r2SCAN predicts that Na2PaS3 (C2/m) has a formation energy from the elements of -1.76 eV/atom.
r2SCAN predicts that LaAgO (P4/nmm) has a formation energy from the elements of -2.12 eV/atom.
r²SCAN+rVV10 predicts that Ba2ZnSnN (#11) has a formation energy from the elements of -0.66 eV/atom.
r²SCAN+rVV10 gives C8H6Br2N2S (Pca21) a formation energy from the elements of 0.05 eV/atom.
r2SCAN predicts that ThRu4B4 (#142) has a formation energy from the elements of -0.58 eV/atom.
r2SCAN predicts that La3MgSn12 (P4/mmm) has a formation energy from the elements of -0.39 eV/atom.
r2SCAN predicts that SrCa2Mg2 (#127) has a formation energy from the elements of -0.01 eV/atom.
r2SCAN gives Li4TiIrO6 (#5) a formation energy from the elements of -2.19 eV/atom.
r²SCAN+U predicts that Sr2NdCu2GaO7 (Ima2) has a formation energy from the elements of -2.40 eV/atom.
r²SCAN+rVV10 gives AgInAl4Te8 (#5) a formation energy from the elements of -0.48 eV/atom.
r2SCAN predicts that Mg3TaRh4 (#166) has a formation energy from the elements of -0.66 eV/atom.
r²SCAN+rVV10 predicts that Ba2CeBe2As4 (C2/m) has a formation energy from the elements of -1.08 eV/atom.
r2SCAN gives Mo2NiPt (#59) a formation energy from the elements of -0.17 eV/atom.
r2SCAN gives BaZnF6 (#166) a formation energy from the elements of -2.51 eV/atom.
r2SCAN predicts that La6Sn2CN (Fm-3m) has a formation energy from the elements of -0.88 eV/atom.
r2SCAN gives AgTaF6 (P-31c) a formation energy from the elements of -2.96 eV/atom.